- monoclinic CoGeS3 (No. 9): HSE06 calculated bandgap 2.3 eV
- triclinic BiFMg2Se3 (No. 2): r2SCAN+rVV10 calculated bandgap 1.3 eV
- monoclinic Se3SiSn (No. 9): HSE06 calculated bandgap 1.3 eV
- Ru2IrO5 (C2/c): r2SCAN calculated bandgap 0.0 eV
- Be2C (P63/mmc): r2SCANh calculated bandgap 2.0 eV
- monoclinic IrS4Sn (No. 11): r2SCAN+rVV10 calculated bandgap 0.7 eV
- trigonal Bi2ZnTiO6 (bismuth zinc titanate) (No. 143): G0W0 with spin-orbit coupling calculated bandgap 4.4 eV
- rhombohedral AlB2O6Y (No. 148): DD-RSH-CAM with spin-orbit coupling calculated bandgap 9.5 eV
- monoclinic Fe4O8Zr (No. 5): HSE06 calculated bandgap 3.2 eV
- orthorhombic LiO4V2 (No. 74): r2SCAN+U calculated bandgap 0.6 eV
- LaMnF6 (P-1): HSE06 calculated bandgap 4.2 eV
- monoclinic AuGaO4Zr (No. 12): r2SCAN calculated bandgap 0.4 eV
- triclinic GeMgN5Sc3 (No. 2): r2SCAN calculated bandgap 1.3 eV
- triclinic B44C3 (No. 1): HSE06 calculated bandgap 1.9 eV
- tetragonal La3MnO3PTe (No. 129): HSE06 calculated bandgap 1.9 eV
- orthorhombic CMoRe (No. 33): r2SCAN calculated bandgap 0.0 eV
- rhombohedral Ge8InRb7Te12 (No. 146): HSE06 calculated bandgap 1.9 eV
- monoclinic BaCeCl5 (No. 15): r2SCAN+U calculated bandgap 1.9 eV
- ReSiO4 (C2/m): HSE06 calculated bandgap 2.0 eV
- monoclinic Ag4P3 (No. 11): r2SCAN+rVV10 calculated bandgap 0.0 eV
- rhombohedral AlBe2LiO4 (No. 160): r2SCAN calculated bandgap 8.0 eV
- tetragonal Bi2CaMn (No. 129): r2SCAN calculated bandgap 0.0 eV; vs experimental value: band gap 0 eV (a metal, no gap)
- rhombohedral GeInTe (No. 166): HSE06 with spin-orbit coupling calculated bandgap 0.0 eV
- hexagonal Ag4PtSe3 (No. 194): r2SCAN+rVV10 calculated bandgap 0.0 eV